Computed values

Task: estimate the DFT (PBEsol) result for S solute at the Σ3 (112)[1-10] STGB in fcc Rh (0.71 nm² per solute atom) (remark: the same calculation in r2SCAN missed its lab check).
Answer: E_seg,min (from a bulk Rh substitutional site, negative if bound) -1.33 eV

Q: What does r2SCAN meta-GGA give for Ru at the Rh(111)/α-quartz SiO2(0001) coincidence interface with O-terminated SiO2 (on the highest-compression Rh site, 1 solute per 0.81 nm², 13:4 surface-cell ratio, 13.9° in-plane rotation, SiO2 under -1.5% and -1.5% strain) (remark: not checked against measurements; an idealized interface, with no sites tried inside the SiO2)?
A: The E_seg relative to a substitutional site in bulk Rh (negative if bound) is -0.17 eV.